Calculated properties

In₄Te₂SeS (P3m1), neutral In-on-Se antisite (In_Se), simulation box of 32 atoms; PBE+D3(BJ); average outward movement of the atoms coordinating the defect site 0.013 angstrom; maximum change in position of a host atom 0.168 angstrom